DFT results

F on O's site in amorphous InGaZnO4 (cooled at 3 K/ps) (mean over sites) was studied in HSE06 hybrid DFT (remark: a learned potential made the glass; not checked against measurements; a lower hop is often missed; one hop doesn't show how mobile it is), where its minimum F jump barrier, charge state +1 equals 1.63 eV.
Within HSE06 hybrid DFT, fluorine interstitial defect in a-Ga-Zn-O, Ga/Zn = 1/1 (avg. over sites) (remark: a learned potential made the glass; not checked against measurements; a lower hop is often missed; one hop doesn't show how mobile it is) is found to have a minimum F jump barrier, charge state -1 of 1.05 eV.